Y₃GaSe₂ (Immm), at 6 GPa; PET-MAD-S 1.6 (machine-learned potential); volume 23 Å³/atom
Na₂LiSbSe₄ (I4̄); DFT (LDA); volume 25 Å³/atom
Sb₆S₂Te₇ (C2/m); r2SCAN+D3(BJ); volume 31 Å³/atom
MgCo2Si (Fm-3m); SevenNet-0 (machine-learned potential); volume 12 Å³/atom